DFT results

barium niobium oxide Ba4Nb2O9 (P63/m, #176), (10-14) surface plane; r2SCAN; surface energy 0.70 J/m²
strontium lutetium oxide Sr3Lu4O9 (R32, #155); r2SCAN; shear modulus 57 GPa; Young's modulus 150 GPa